Computed values

Q: What does rev-vdW-DF2 give for C_i (q = 0) in Nb3Ti2CN4 [P-6m2] (40-atom supercell, referenced to the pure elements) (remark: doubtful: it includes the strain energy of another functional's geometry)?
A: The formation energy is -0.71 eV.

Task: estimate the LDA result for the (0001) surface of NiCu2 [P-3m1] (18.4 Å film).
Answer: DOS near EF (about ±0.2 eV) 0.604 states/eV per atom

Q: What does r2SCAN give for Zn substituting for Ga (site 3 of 5) in InGa5AlP7 [Imm2] (1 in 10)?
A: The cell length a is 3.884 Å, the b is 3.886 Å, the lattice constant c is 38.92 Å, the average of the 4 shortest interatomic distances from the doping site is 2.356 Å and the atomic volume change ΔΩ/Ω0 is -0.252 %.

Q: What does PBEsol give for a (1 0 0) slab of FeScSi [P4/nmm] (9.7 Å thick film)?
A: The WF is 4.11 eV.

Task: estimate the PBEsol result for H_i (q = 0) in Ni2CoMo [I4/mmm] (36-atom supercell, referenced to the pure elements).
Answer: formation energy -0.08 eV

Q: What does r2SCAN give for N_O in Sn2RbCsO3 [R-3m] (on 1 of 12 sublattice sites)?
A: The cell length a is 6.169 Å, the lattice constant c is 16.17 Å, the average of the 2 shortest interatomic distances from the doping site is 2.030 Å and the atomic volume change ΔΩ/Ω0 is 1.333 %.

Q: What does PBEsol give for a neutral Zn-on-La antisite (17-fold site) in La3Au3Zn8 [P-1] (28-atom cell, from the pure elements)?
A: The formation energy is 2.54 eV.

Q: What does PBEsol give for Ti5Cu3 [Im-3m] (remark: doubtful: the average over energy may be far from the value at the Fermi level itself, and can even change the other way)?
A: The DOS near EF (about ±0.4 eV) is 1.507 states/eV per atom.

Q: What does HSE06 give for a (11-20) slab of CuAgBa2 [R3m] (9.2 Å thick film)?
A: The computed band gap Eg is 0.00 eV.

Q: What does PBEsol give for PdLaGeN [P4/nmm]?
A: The cell length a is 3.929 Å, the lattice constant c is 8.862 Å, the D_calc is 8.060 g/cm3, the avg. NN distance rNN is 2.147 Å and the average bond length from Pd to its 8 closest atoms is 2.622 Å.

Task: estimate the r2SCAN result for S_N (next to 6 Mo) in Mo3TiN4 [P63/mmc] (on 1 of 16 sublattice sites).
Answer: DOS near EF (about ±0.4 eV) 0.496 states/eV per atom

Experimentally, undoped MgTiO3 (geikielite, R-3) has a band gap of 3.7 eV.
Task: estimate the HSE06 result for Ga substituting for Ti in geikielite (MgTiO3) [R-3] (1 in 8).
Answer: computed widest band gap in the vicinity of the Fermi level 4.704 eV, computed HOMO-LUMO energy gap ΔEHL 0.000 eV, total spin moment ms of the cell 1 μB and largest local magnetic moment (spin contribution) 0.209 μB

Task: estimate the HSE06 result for a (1 0 0) slab of Y5P4S [I4/m] (8.8 Å thick film).
Answer: computed band gap Eg 0.00 eV

Q: What does r2SCAN+D3(BJ) give for the (001) surface of CsTl2NbTe4 [I-42m] (13.5 Å film)?
A: The surface energy per unit area is 0.20 J/m².

Q: What does r2SCAN give for NiRuW2 [I4/mmm]?
A: The heat of formation is 0.04 eV/atom.

Task: estimate the PET-MAD-S 1.6 (machine-learned potential) result for Sb_Si in hexagonal yttrium disilicide (on 1 of 24 sublattice sites).
Answer: substitutional energy 0.99 eV

Task: estimate the HSE06 result for YAgSe2 [P212121].
Answer: computed widest band gap in the vicinity of the Fermi level 2.098 eV and computed HOMO-LUMO energy gap ΔEHL 2.098 eV

Task: estimate the PBEsol result for Ti_In in Ga3InAs2Sb2 [C2] (on 1 of 4 sublattice sites) (remark: doubtful: the moment doesn't fit the electron count, so bands are partly filled on this k-mesh).
Answer: total spin moment ms of the cell 0.889 μB and largest local magnetic moment (spin contribution) 0.676 μB

Task: estimate the PET-OMAD-S (machine-learned potential) result for a (11-20) slab of AlZnPdBa [R3m] (8.7 Å thick film).
Answer: surface energy per unit area 0.85 J/m²

Task: estimate the r2SCAN result for In substituting for Pb in beta-LiPb [Pm-3m] (1 in 16).
Answer: cell length a 3.531 Å, average of the 8 shortest interatomic distances from the doping site 3.041 Å and atomic volume change ΔΩ/Ω0 -0.847 %

Task: estimate the N12 result for RuK2F2Cl4 [C2/m].
Answer: largest local magnetic moment (spin contribution) 1.486 μB

Q: What does PBEsol give for MoTa2Ge2Si4 [C2]?
A: The lowest ω_opt(Γ) (< 0 if imaginary) is 114.9 cm^-1.

Q: What does SevenNet-l3i5 (machine-learned potential) give for AgLaO [P4/nmm]?
A: The average volume per atom is 22.6 Å3/atom.

Q: What does PBEsol give for BaRhPt2Ga4 [R-3m]?
A: The heat of formation is -0.68 eV/atom.